Calculations on the (110) surface of cubic Zn₂PdAu (No. 225) (d_slab = 4.4 Å) with r2SCAN yield a work function of 4.64 eV.

Calculations on the (010) surface of monoclinic Si₂CGe (No. 8) (d_slab = 8.5 Å) with PBEsol (remark: doubtful: the gap is so narrow that the bands may be crossed or inverted) yield a calculated minimum vertical band gap of 0.270 eV.

Calculations on the (100) surface of tetragonal TaAs (No. 109) (d_slab = 5.2 Å) with r2SCAN yield a work function of 4.72 eV.

With r²SCAN+SOC, we obtain for the (010) surface of orthorhombic PdPtSi₂ (No. 26) (d_slab = 18.0 Å) a work function of 4.83 eV.

Calculations on the (100) surface of Hf5ZrN6 (C2/m) (4.8 Å film) with r2SCAN yield a work function of 3.72 eV.

With PBE, we obtain for the (100) surface of VWMoSi6 (Fmm2) (4.5 Å film) a work function of 4.47 eV.

Calculations on a neutral In vacancy in KInTe2 (I4/mcm) (32-atom cell) with r2SCAN yield a mean radial displacement of the defect's first coordination shell (positive outward) of 0.288 angstrom and a maximum host-atom displacement Δr_max of 0.323 angstrom.

With PBE, we obtain for the (100) surface of TiNiSi2 (Pmn21) (5.7 Å film) a density of states within about 0.2 eV of the Fermi energy of 0.725 states/eV per atom.

Calculations on a film, in (010) orientation, of AlGa₂AsSb₂ (thickness ≈ 9 Å, indexed as {100} in the underlying tetragonal cell) with PBE yield a lattice constant a of 4.288 angstrom, a b of 18.10 angstrom, a mean distance to the closest neighbouring atom of 2.580 angstrom and a distance between the outermost atomic planes of 7.094 angstrom.

With PBEsol, we obtain for the (110) surface of zincblende SiGe (9.8 Å layer with hydrogen surface passivation) a surface energy γ relative to the bulk crystal and gas-phase H₂ of 0.244 J m-2.

Calculations on the (010) surface of double perovskite TiLa₂MgO₆ (d_slab = 11.1 Å) with PBEsol yield a mean distance to the closest neighbouring atom of 2.024 angstrom, a height difference between the highest and lowest nuclei in the film of 10.26 angstrom and a minimum distance between any two atoms of 1.825 angstrom.

With PET-OMAD-S (machine-learned potential), we obtain for a neutral P vacancy in NbP (I41md) (36-atom cell, P-rich) a defect formation enthalpy ΔH_f of 4.17 eV.

With PBE, we obtain for the (112̄0) surface of trigonal GaIn₂AsSb₂ (No. 156) (d_slab = 6.7 Å) a calculated E_g of 0.37 eV.

Calculations on Ca substituting for Na in NaLaTi2O6 (I-42m) (1 in 4) with WC (remark: doubtful) yield a total magnetic moment per cell of 0.004 μ_B and a largest on-site spin moment of 0.000 μ_B.

Calculations on the (110) surface of B2 HgLa (d_slab = 8.3 Å) with PBE yield a mean distance to the closest neighbouring atom of 3.315 angstrom, a height difference between the highest and lowest nuclei in the film of 5.358 angstrom and a minimum distance between any two atoms of 3.312 angstrom.

Calculations on triclinic Li₁₆SBr₁₁Cl₄ (No. 1) with BLYP+D3(BJ) (remark: doubtful) yield a largest on-site spin moment of 0.652 μ_B.